olivine-type calcium orthogermanate / AMSET without the carriers' screening of phonons (r²SCAN's bands fitted to HSE06's, with spin-orbit coupling) / Fröhlich scattering fraction for electrons in the impurity-free crystal at 900 K: 100 % / ratio of the maximum n-type power factor along the best axis to the worst-axis power factor at the same carrier concentration (AMSET, 900 K): 1.2 / n-type PF_max at 900 K (AMSET, best axis): 2.2 μW/(cm K²) / electrical conductivity σ calculated with AMSET for 10¹⁹ cm⁻³ electron doping at 900 K: 9 S/cm / μ$_{n}$ from AMSET at 900 K and 10¹⁹ electrons/cm³: 6 cm²/(V s)
Cs$_{2}$SnSe$_{3}$ (space group C2/m) / AMSET without the carriers' screening of phonons (r²SCAN's bands fitted to HSE06's, with spin-orbit coupling) / Fröhlich scattering fraction for electrons in the impurity-free crystal at 900 K: 98 % / ratio of the maximum n-type power factor along the best axis to the worst-axis power factor at the same carrier concentration (AMSET, 900 K): 7.4 / n-type PF_max at 900 K (AMSET, best axis): 2.5 μW/(cm K²) / electrical conductivity σ calculated with AMSET for 10¹⁹ cm⁻³ electron doping at 900 K: 1 S/cm / μ$_{n}$ from AMSET at 900 K and 10¹⁹ electrons/cm³: 1 cm²/(V s)